When Pb2ZrTiO6 in P4mm (+2.4% biaxial strain in the (001) plane) is calculated with DFT-LDA, the mean atomic volume is 13 Å³/atom.
We ran PET-MAD-S 1.6 (machine-learned potential) on B20 cobalt monosilicide (pressure: 12 GPa) and found that its mean atomic volume is 10 Å³/atom.
When BiSb$_{5}$Te$_{9}$ in Cm (+1.2% isotropic strain within the (001) plane) is calculated with PBE+D3(BJ), the mean atomic volume is 32 Å³/atom.
We ran MACE-MPA-0 (machine-learned potential) on KLiTaNbO$_{6}$ in R3 and found that its mean atomic volume is 13 Å³/atom.